Simulation summary

- NbCoGa2 (space group P4/mmm), -3% uniaxial strain along [100]: MACE-MPA-0 (machine-learned potential) (remark: without LO-TO splitting) highest phonon wavenumber at q = 0 (without LO–TO splitting) 230 1/cm
- In3BP4 (space group P-4m2): revTPSS cell volume per atom 21.8 A^3/atom
- Ruddlesden-Popper Ba2SnO4 (space group I4/mmm), -1.6% biaxial strain parallel to (001): rev-vdW-DF2 E_strain 5.890 meV atom⁻¹, direction-averaged in-plane stress σ_ip (positive for tension) -3.485 GPa
- tetragonal Li2ZnGeS4 (space group I-42m): r2SCAN+D3(BJ)-ATM calculated electronic band gap 2.66 eV [observed: Li2ZnGeS4 (α, orthorhombic): band gap 4.07 eV]